DFT results

We ran r2SCAN on CaNbO3 in R3c and found that its formation energy from the elements is -3.0 eV atom⁻¹.
We ran r2SCAN on Ca2ZnGa in P4/mmm and found that its formation energy from the elements is -0.4 eV atom⁻¹.
We ran r2SCAN on Ca2CuZn4Ga3 in P-4m2, #115 and found that its formation energy from the elements is -0.3 eV atom⁻¹.
We ran r2SCAN on Ta3Rh in P4/mmm, #123 and found that its formation energy from the elements is -0.3 eV atom⁻¹.
When HfAuAl in P-62m is calculated with r2SCAN, the formation energy from the elements is -0.6 eV atom⁻¹.
We ran r2SCAN on LaRu2Al5 in Immm, #71 and found that its formation energy from the elements is -0.6 eV atom⁻¹.
We ran r2SCAN on orthorhombic dimanganese boride and found that its formation energy from the elements is -0.3 eV atom⁻¹. In experiments on Mn2B (tetragonal, I4/mcm), the formation enthalpy is -91.6 kJ/mol (298 K).
When V8Zn in I4/mmm is calculated with r2SCAN, the formation energy from the elements is 0.0 eV atom⁻¹.
We ran r2SCAN on NbCo2Ru in P4/mmm and found that its formation energy from the elements is -0.1 eV atom⁻¹.
When Ru2Ir in Cmcm is calculated with r2SCAN, the formation energy from the elements is -0.1 eV atom⁻¹.
When LaMnInTe3 in Pnma, #62 is calculated with r2SCAN+rVV10, the formation energy from the elements is -1.0 eV atom⁻¹.
We ran r2SCAN on Sc2MgCrC in P4/mmm, #123 and found that its formation energy from the elements is -0.3 eV atom⁻¹.
When KCrMo2O8 in P-3m1, #164 is calculated with r2SCAN+U, the formation energy from the elements is -2.1 eV atom⁻¹.
When La2HfFe9 in R-3m, #166 is calculated with r2SCAN, the formation energy from the elements is 0.1 eV atom⁻¹.
We ran r2SCAN on Y4Co4Ga in C2/m, #12 and found that its formation energy from the elements is -0.2 eV atom⁻¹.
When CsCd3Br7 in C2/m, #12 is calculated with r2SCAN+rVV10, the formation energy from the elements is -1.2 eV atom⁻¹.